Crystal	System	Method	Remark	Segregation energy from the same sort of site in bulk TiSi2 (negative if bound) (most stable site) [eV]
Sn substituting for Ti at the (011) twin boundary in C54 TiSi$_2$	0.88 solute atoms per nm², with a the shortest axis and c the longest	RPBE	not checked against measurements	-0.90